Computed values

r2SCAN+D3(BJ) gives TaTiBa₂O₆ (P4/mmm) a cell volume per atom of 13.2 Å³/atom.